First-principles data

[transition-state theory on RPBE with r2SCAN+rVV10's prefactor] a single Al adatom at a B step (with a triangular microfacet), with W in every second site of its edge, of Al(111) (remark: the same calculation in r2SCAN+rVV10 missed its lab check on barriers; the added element's arrangement is assumed; only a scale, as the barrier is under 3 kT): terrace hopping rate per path at 25 °C = 1.8e+12 s⁻¹, terrace hopping rate per path at 100 °C = 1.9e+12 s⁻¹, terrace hopping rate per path at 250 °C = 2e+12 s⁻¹, terrace hopping rate per path at 400 °C = 2e+12 s⁻¹
[RPBE] 2H-WSe₂, tantalum substitutional on tungsten complexed with a nitrogen substitutional on selenium, 2H polytype, at the measured lattice, charge 0, Cs symmetry, local vibrational mode: the 2nd highest of 4: harmonic vibrational frequency = 574 cm-1